When Pd2AuBi (Fm-3m) is calculated with DFT-r2SCAN, the magnetic moment is 0.00 μB per atom.

When IrSn (P213) is calculated with DFT-PBEsol, the magnetic moment is 0.00 μB per atom.

We ran DFT-HSE06 on Ca2ScAsO6 (R-3) and found that its magnetic moment is 0.00 μB per atom.

When CaThBe2Si2 (P-3m1) is calculated with DFT-r2SCAN, the magnetic moment is 0.00 μB per atom.

We ran r²SCAN+rVV10 on ordered K0.5Na2Li0.5Bi (R-3m) and found that its magnetic moment is 0.00 μB per atom.

We ran r²SCAN+rVV10 on BaCuSi2P3 (P21/m) and found that its magnetic moment is 0.00 μB per atom.

We ran DFT-r2SCAN on Ru3RhGe4 (R3) and found that its magnetic moment is 0.12 μB per atom.

We ran DFT-r2SCAN on ScCN2H(CN2) (Cm) and found that its magnetic moment is 0.00 μB per atom.

We ran DFT-r2SCAN on Be2Ga2Te5 (C2) and found that its magnetic moment is 0.00 μB per atom.

We ran DFT-r2SCAN on rubidium peroxide (Immm) and found that its magnetic moment is 0.00 μB per atom.

We ran DFT-PBE on K2SbAs2 (C2/m) and found that its magnetic moment is 0.00 μB per atom.

When lithium calcium silicate (I-42m) is calculated with r²SCAN+rVV10, the magnetic moment is 0.00 μB per atom.

When La4O5F2 (R-3m) is calculated with DFT-r2SCAN, the magnetic moment is 0.00 μB per atom.

We ran r²SCAN+rVV10 on Mg2Ti3CoBi3 (P63/mcm) and found that its magnetic moment is 0.11 μB per atom.

We ran DFT-r2SCAN on La2ThIr3C3 (Pmmm) and found that its magnetic moment is 0.00 μB per atom.

We ran r²SCAN+rVV10 on lithium tetrachlorozincate (I-42m) and found that its magnetic moment is 0.00 μB per atom.

When Lu4N3 (Pm-3m) is calculated with DFT-r2SCAN, the magnetic moment is 0.00 μB per atom.

We ran DFT-r2SCAN on ThBeSi (P63/mmc) and found that its magnetic moment is 0.00 μB per atom.

When LiIrZnAl (F-43m) is calculated with DFT-PBEsol, the magnetic moment is 0.00 μB per atom.

When L10 PtZn is calculated with DFT-r2SCAN, the magnetic moment is 0.00 μB per atom.

When zirconium monoiodide (P-3m1) is calculated with rev-vdW-DF2, the magnetic moment is 0.00 μB per atom.

When AgLaOS (P4/nmm) is calculated with r²SCAN+rVV10, the magnetic moment is 0.00 μB per atom.

We ran r²SCAN+D4 on GeCN2 (R-3m) and found that its magnetic moment is 0.00 μB per atom.

When ordered SrHf0.5Zr0.5O3 (I4/m) is calculated with DFT-r2SCAN, the magnetic moment is 0.00 μB per atom.